Computed values

With r²SCAN, we obtain for the Mg(Ga)–H(i) center in GaP (most favourable atomic arrangement for each defect charge) (remark: the pair may not be bound; not checked against measurements) a transition level above valence band (0/-2) of 1.48 eV, a pressure coefficient of the transition level's height above the valence band (0/-2) of -18 meV/GPa and a pressure coefficient of the transition level's depth below the conduction band (0/-2) of -1 meV/GPa.
With r²SCAN+rVV10, we obtain for zinc blende Ga0.75Sc0.25N with Gd on 12.5% of the cation sites (stress-free, one quasi-random Ga30Sc12Gd6N48 cell) (remark: not checked against measurements) an energy relative to the wurtzite phase of 72.1 meV per formula unit.
With ωB97M-V//ωB97X-D3(BJ), we obtain for the gas-phase ion-pair formation e⁻ + SiH(SH) → SiH⁺ + SH⁻ + e⁻ (remark: not checked against measurements) a thermochemical threshold energy at 0 K of 9.33 eV.
With HSE06 on r²SCAN geometries, we obtain for an In atom (bonded to 5 O; 3.79 Å from the defect) at an O vacancy (charge 0; the missing O was bonded to 3 In; nearest metals In at 1.3 Å, In at 1.9 Å, In at 2.6 Å, In at 3.6 Å and Zn at 3.8 Å) in amorphous indium gallium zinc oxide with an atomic ratio of In:Ga:Zn = 3:1:2 (remark: such values missed their lab check, which had only other elements; a learned potential made the glass) a quadrupole coupling C_Q of ¹¹⁵In of 184 MHz.
With r²SCAN, we obtain for an O atom (bonded to 1 Ga and 2 Zn; 3.10 Å from the defect) at an O vacancy holding one H (charge +1; as H on metal; the missing O was bonded to 2 In and 2 Zn; nearest metals Zn at 2.0 Å, Zn at 2.0 Å, In at 2.1 Å, Zn at 3.2 Å and Ga at 3.3 Å) in amorphous InGaZnO4 (cooled at 270 K/ps) (remark: not checked against measurements; a learned potential made the glass; includes a lasting rearrangement of the glass; without the cell's charged background, about 0.2 eV higher per unit of positive charge; with the core hole its sign may differ) an initial-state O 1s binding-energy shift (relative to its element's mean in the defect-free film) of -0.46 eV and an initial-state O 1s binding-energy shift (relative to the same atom without the defect) of 0.04 eV.
With rev-vdW-DF2//r²SCAN+rVV10, we obtain for the reaction ZnEt* → Zn* + Et* (further dissociation; following ZnEt2 → ZnEt* + Et*; the grafted Zn is bonded to three Ru of the surface) on clean Ru(0001) (A = 1.01 nm² per surface cell) (remark: not checked against measurements) a reaction energy of -0.06 eV and a reaction energy (to the product, at the best site found) of -0.24 eV.
Calculations on gaseous BiPh3⁺ (doublet, cation of: triphenylbismuth) with ωB97X-D3(BJ) yield a Bi-C distance (center to ligand) of 2.171 Å and a C-Bi-C angle of 107 degrees.
With PBEsol (partly with r²SCAN force constants) + T-matrix and Boltzmann transport, we obtain for the Ta(Sn) defect in rutile SnO2 (defect charge +1, conc. 1E20 cm-3, w/o free-carrier scattering, directional avg.) (remark: the same calculation in r2SCAN missed its lab check on dopants that give free carriers; the defect's scattering is probably a little low) a lattice thermal conductivity at 300 K (free paths limited by boundaries to 20 nm) of 9.57 W/(m K), a lattice thermal conductivity at 300 K (free paths limited by boundaries to 100 nm) of 16.7 W/(m K) and a lattice thermal conductivity at 300 K (free paths limited by boundaries to 1000 nm) of 24.6 W/(m K).
Calculations on the electron-induced heterolytic cleavage NbF2Cl2 → NbFCl2⁺ + F⁻ in the gas phase with ωB97M-V//ωB97X-D3(BJ) (remark: not checked against measurements) yield a thermochemical threshold energy at 0 K of 10.48 eV.
With RPBE-D3//r²SCAN+rVV10, we obtain for GaEt3 adsorbed on α-cristobalite SiO2(101) with 4.9 Si-CH3 per nm² (0.61 intact molecules per nm²) (remark: not checked against measurements) an adsorption energy (negative if bound) of -0.58 eV.
Calculations on a free pair of neutral boron and bismuth atoms (head-on impact, CM-frame energies, lowest electronic state obtained) with scalar-relativistic CCSD(T) (remark: not checked against measurements) yield a distance of closest approach (at 300 eV) of 0.658 Å and a distance of closest approach (at 1000 eV) of 0.4425 Å.
Calculations on the gas-phase dissociative ionization e⁻ + SiCl(OMe)3 → Si(OMe)3⁺ + Cl + 2 e⁻ with PBE0-D3(BJ)//ωB97X-D3(BJ) (remark: not checked against measurements) yield a thermochemical threshold energy at 0 K of 11.22 eV.